Computed values

| Crystal | Symmetry | Method | C24 [GPa] | C25 [GPa] | C26 [GPa] | C34 [GPa] | C35 [GPa] | C36 [GPa] |
|---|---|---|---|---|---|---|---|---|
| C12H20N2O6 | P-1, no. 2 | r²SCAN+rVV10 | 8.1 | 9.9 | 7.7 | 5.5 | -2.3 | 4.1 |